| Formula | Symmetry | System | Theory | Calculated largest spacing between adjacent energy levels near the Fermi level [eV] | Calculated energy of the lowest unoccupied state relative to the highest occupied state [eV] |
|---|---|---|---|---|---|
| Sn3TiS7Se | R3m, No. 160 | Al-on-Sn substitution (AlSn), 1 in every 6 substituted | HSE06 | 0.996 | 0.000 |